Simulation summary

At the PBEsol level, silicon-site gold in K2NiF4-type calcium orthosilicate (site fraction 1/5) shows a substitutional energy of 10.98 eV.

According to r2SCAN, oxygen-site hydrogen (site 2 of 3) in calcium selenite (space group P21/c, no. 14) (site fraction 1/24) has a substitutional energy of 4.50 eV.

At the PBEsol level, niobium-site chromium (next to 5 Au and 9 Nb) in Nb3Au2 (space group I4/mmm, no. 139) (site fraction 1/15) shows a substitutional energy of 1.13 eV.

At the LDA level, barium-site potassium in BaYB12 (space group Fm-3m, no. 225) (site fraction 1/4) (remark: doubtful: it includes the strain energy of another functional's geometry) shows a substitutional energy of 1.64 eV.

At the r2SCAN level, silicon-site phosphorus (site 1 of 4) in TiSi4TaC6 (space group P3m1, no. 156) (site fraction 1/16) shows a substitutional energy of 0.78 eV.

According to PET-OMat-S (machine-learned potential), Cr substituting for Mo (15-fold site) in Mo4Ni3 (space group Cmmm) (1 in 16) has a substitutional energy of 0.50 eV.

At the SOGGA level, Zr substituting for La (next to 4 Cu, 10 Ge and 1 Pt) in La2PtCuGe4 (space group C2) (1 in 8) (remark: doubtful: it includes the strain energy of another functional's geometry) shows a substitutional energy of 2.05 eV.

At the r2SCAN+SOC level, indium-site strontium in Pd3In (space group Pm-3m, no. 221) (site fraction 1/8) shows a substitutional energy of 0.49 eV.

According to PBEsol, Ge substituting for Al in CrFe2AlB4 (space group Pmmm) (1 in 4) has a substitutional energy of 1.57 eV.

At the r2SCAN+D3(BJ) level, niobium-site rhenium in m-lanthanum orthoniobate (site fraction 1/4) shows a substitutional energy of 5.34 eV.

According to PBEsol, rhodium-site gold (14-fold site) in Rh3Ga4 (space group R-3m, no. 166) (site fraction 1/12) has a substitutional energy of 1.12 eV.

According to mBEEF, Re substituting for Si in FeSi2 (space group P4/mmm) (1 in 16) has a substitutional energy of 1.98 eV.

According to MS1, scandium-site lead (site 2 of 3) in YSc5N6 (space group P4/mmm, no. 123) (site fraction 1/20) (remark: doubtful: it includes the strain energy of another functional's geometry) has a substitutional energy of 7.21 eV.

According to r2SCAN+D3(BJ)-ATM, copper-site titanium in 3R β-CuCNS (site fraction 1/16) has a substitutional energy of 0.38 eV.

At the r2SCAN level, osmium-site iridium in CsRb2OsO4 (space group I-4m2, no. 119) (site fraction 1/4) (remark: doubtful: two programs disagree under PBEsol) shows a substitutional energy of 0.92 eV.

According to MACE-MPA-0 (machine-learned potential), phosphorus-site aluminum in Ag3PSe4 (space group Pmn21, no. 31) (site fraction 1/4) has a substitutional energy of -1.55 eV.